DFT results

ThWB4 (Cmmm), (110) surface; DFT-r2SCAN; surface energy γ: 2.20 J/m²
(11-20) AgAl2Pr surface (R-3m); DFT-r2SCAN; surface energy γ: 1.20 J/m²
(110) stannite Ag2GeS4Zn surface; r2SCAN+rVV10; surface energy γ: 0.60 J/m²
(001) Al16Pt3Sc4 surface (P4/mmm); DFT-r2SCAN; surface energy γ: 1.23 J/m²